DFT results

| crystal | space group | system | functional | remark | configurational energy relative to the ordered P-3m1 structure containing 33% unlike pairs [meV atom⁻¹] |
|---|---|---|---|---|---|
| BaSn2Te3 | P-3m1, No. 164 | P3m1 configuration, 17% heteroatomic pairs | DFT (PBEsol) | - | -12.65 |
| Pb3S2Te | P-3m1 | P3m1 order with 17% unlike pairs | B1WC | doubtful: it includes the strain energy of another functional's geometry | -0.294 |
| Ba3OS2 | P-3m1, No. 164 | P3m1 configuration, 17% heteroatomic pairs | r2SCAN0 | doubtful: it includes the strain energy of another functional's geometry | -1.518 |
| SrY2S3 | P-3m1, No. 164 | P3m1 configuration, 33% heteroatomic pairs | optB88-vdW | doubtful: it includes the strain energy of another functional's geometry | 4.433 |
| Ba2PbS3 | P-3m1, No. 164 | P-3m1 configuration, 17% heteroatomic pairs | PET-OMat-S (machine-learned potential) | - | 0.562 |
| Ti2CN | P3m1, No. 156 | - | PET-OMat-S (machine-learned potential) | - | -2.281 |
| Sn3S2Se4 | P3m1, No. 156 | - | HSEsol | doubtful: it includes the strain energy of another functional's geometry | -0.248 |
| Sn3SeTe2 | P-3m1, No. 164 | P-3m1 configuration, 17% heteroatomic pairs | DFT-LDA | doubtful: it includes the strain energy of another functional's geometry | 1.223 |
| Fr2KI3 | P-3m1 | P-3m1 order with 17% unlike pairs | CAM-B3LYP | doubtful: it includes the strain energy of another functional's geometry | 0.106 |
| Sr2MgTe3 | P-3m1 | P-3m1 order with 17% unlike pairs | hybrid DFT (HSE06) | - | 5.294 |
| In3AsSb2 | P-3m1, No. 164 | P3m1 configuration, 33% heteroatomic pairs | MS-PBEl | doubtful: it includes the strain energy of another functional's geometry | 0.646 |
| Sr2YO3 | P-3m1 | P3m1 order with 17% unlike pairs | hybrid DFT (HSE06) | doubtful: it includes the strain energy of another functional's geometry | 2.959 |